Computed values

crystal; case; functional; remark; result
Cd + Xe system (two neutral atoms in free space); lowest electronic state found, relative to the separated-atom limit; scalar-relativistic CCSD(T); not checked against measurements; "pair interaction energy at an interatomic distance of 0.9 Å 475.9 eV; pair interaction energy at an interatomic distance of 1 Å 302.7 eV; pair interaction energy at an interatomic distance of 1.1 Å 194.4 eV; pair interaction energy at an interatomic distance of 1.2 Å 127.2 eV; pair interaction energy at an interatomic distance of 1.3 Å 85.01 eV; pair interaction energy at an interatomic distance of 1.4 Å 57.98 eV"
an isolated pair of neutral N and Ga atoms; lowest electronic state found, relative to the separate atoms; scalar-relativistic MP2; not checked against measurements; "pair interaction energy at an interatomic distance of 1.5 Å 0.074 eV; pair interaction energy at an interatomic distance of 1.6 Å -0.963 eV"
an isolated pair of neutral Xe and Os atoms; lowest electronic state found, relative to the separate atoms; scalar-relativistic CCSD(T); "not checked against measurements; lacks spin-orbit coupling, which matters here"; "pair interaction energy at an interatomic distance of 2 Å 5.328 eV; pair interaction energy at an interatomic distance of 2.4 Å 1.370 eV; pair interaction energy at an interatomic distance of 2.6 Å 0.725 eV; pair interaction energy at an interatomic distance of 2.8 Å 0.427 eV; pair interaction energy at an interatomic distance of 3 Å 0.264 eV; pair interaction energy at an interatomic distance of 3.25 Å 0.136 eV"
As + Ba system (two neutral atoms in free space); lowest electronic state found, relative to the separated-atom limit; scalar-relativistic Hartree-Fock; not checked against measurements; "pair interaction energy at an interatomic distance of 0.3 Å 10724.2 eV; pair interaction energy at an interatomic distance of 0.35 Å 7296.4 eV; pair interaction energy at an interatomic distance of 0.4 Å 5049.1 eV; pair interaction energy at an interatomic distance of 0.45 Å 3560.5 eV; pair interaction energy at an interatomic distance of 0.5 Å 2600.5 eV; pair interaction energy at an interatomic distance of 0.6 Å 1487.1 eV"